Simulation summary

A Hf atom (in C8H19HfO3; bonded to 3 O, and to 2 O of the surface) of the adsorbed product of the step O-Hf(OtBu)3* + H2O → O-Hf(OH)(OtBu)2* + tBuOH (earlier: Hf(OtBu)4 binds at O-H and loses OtBu as tBuOH) on surface-hydroxylated m-HfO2(-111) (2.3 OH_t and 2.3 OH_br per nm²) (at a coverage of 0.76/nm²) was studied in r²SCAN ΔSCF on r²SCAN+rVV10 geometries (remark: not checked against measurements; the product may have lower forms; less sure for a transition metal in a compound), where its core-level Hf 4f7/2 binding-energy shift (relative to Hf bonded to 4 O in gaseous Hf(OtBu)4) equals 0.29 eV, its initial-state part of the Hf 4f7/2 shift (relative to Hf bonded to 4 O in gaseous Hf(OtBu)4) equals 1.23 eV and its final-state (screening) part of the Hf 4f7/2 shift (relative to Hf bonded to 4 O in gaseous Hf(OtBu)4) equals -0.94 eV.